## CaInPuBr$_{6}$ in P$\bar{3}$1c
r2SCAN+rVV10 results
calculated E$_{gap}$: 1.06 eV

## HfNbN in P3m1
DFT-r2SCAN results
size of the Nb NMR quadrupolar coupling C$_{Q}$: 35.4 MHz
maximum niobium nuclear quadrupole resonance (NQR) frequency: 5.90 MHz
main component V$_{zz}$ of the EFG tensor at N: -0.40 ×10²¹ V/m²
N quadrupolar asymmetry parameter η$_{Q}$: 0.00
size of the N NMR quadrupolar coupling C$_{Q}$: 0.197 MHz
maximum nitrogen nuclear quadrupole resonance (NQR) frequency: 0.148 MHz

## Sc$_{4}$NiPd$_{3}$ in P4/mmm
DFT-r2SCAN results
shear modulus of elasticity: 42.1 GPa
modulus of elasticity in tension: 113 GPa
lateral contraction ratio ν: 0.34
ρ: 6.69 g/cc
bulk modulus: 120 GPa
elastic anisotropy index Aᵁ: 0.04

## Mg$_{2}$CoIr$_{5}$B$_{2}$ in P4/mbm
DFT-r2SCAN results
bulk modulus B$_{0}$: 237 GPa

## Y5Br8 in C2/m
r2SCAN+rVV10 results
ratio of absorption cross-section to particle volume for a small sphere suspended in water at wavelengths of 400 to 700 nm: 17 μm²/μm³
ratio of absorption cross-section to particle volume for a small sphere suspended in water at wavelengths of 700 to 1350 nm: 4.3 μm²/μm³

## C$_{8}$H$_{16}$CuIN$_{4}$S$_{2}$ in C2/c
r2SCAN+rVV10 results
main component V$_{zz}$ of the EFG tensor at Cu: 9.59 ×10²¹ V/m²
Cu quadrupolar asymmetry parameter η$_{Q}$: 0.66
size of the Cu NMR quadrupolar coupling C$_{Q}$: 51.0 MHz
maximum copper nuclear quadrupole resonance (NQR) frequency: 27.3 MHz
main component V$_{zz}$ of the EFG tensor at S: 21.1 ×10²¹ V/m²
S quadrupolar asymmetry parameter η$_{Q}$: 0.18

## Ca$_{2}$AgZn$_{6}$ in Fm$\bar{3}$m
DFT-r2SCAN results
plasma energy: 4.97 eV
root-mean-square Fermi velocity: 6.10 ×10⁵ m/s
figure of merit ρ$_{0λ}$: 12.8 ×10⁻¹⁶ Ω m²

## Sr2Fe2O5 in Pbam
r2SCAN+U results
energy offset ΔE to the next same-spin valence band: 0.00 eV

## Ni$_{6}$B$_{2}$As in Immm
DFT-r2SCAN results
ρλ along the worst axis: 17.2 ×10⁻¹⁶ Ω m²

## BaScMgSn2 in I-4m2
DFT-r2SCAN results
ρλ along the worst axis: 45.4 ×10⁻¹⁶ Ω m²
current spin polarization: 13 %

## Y2ScPtGa3Ge2 in Amm2
DFT-r2SCAN results
Ge 4p orbital occupancy per atom: 3.0
normalized first moment of the occupied Ge 4p projected density of states about E$_{F}$: -3.27 eV

## Mg$_{4}$Zn$_{2}$In$_{5}$ in P2/m
DFT-r2SCAN results
plasma energy: 7.35 eV
root-mean-square Fermi velocity: 11.2 ×10⁵ m/s
figure of merit ρ$_{0λ}$: 10.8 ×10⁻¹⁶ Ω m²
min. plasma freq.: 6.67 eV
maximum plasma frequency: 8.07 eV
electrical resistivity times electron mean free path (ρ·λ) for transport along the best axis: 9.41 ×10⁻¹⁶ Ω m²